Ag1 Cd1 Cu1 Ge1 Te4 (space group C2) was studied in GGA-PBEsol, where its volume equals 29.6 A^3/atom. Within GGA-PBEsol, the rubidium cadmium fluoride Rb2CdF4 (space group I4/mmm) is found to have a volume of 19.2 A^3/atom. the Cu-Al compound CuAl6 (space group Fmmm) was studied in GGA-PBEsol, where its volume equals 15.3 A^3/atom. the indium hafnium nitride InHf5N4 (space group C2/m) was studied in GGA-PBEsol, where its volume equals 13.9 A^3/atom.